Computed values

PET-MAD, by classical dynamics run on rhombohedral Ca2LaNbO6 in #146, element: O, temperature: 1200, vacancies: 0 (remark: an upper limit) finished: log10 D*(O) at 1200 K (value or upper limit, perfect crystal, universal-potential MD) = -7.16 cm²/s, log₁₀ σ_ion of O (value or upper limit, 1200 K, perfect crystal, uMLIP-MD) = -1.75 S/cm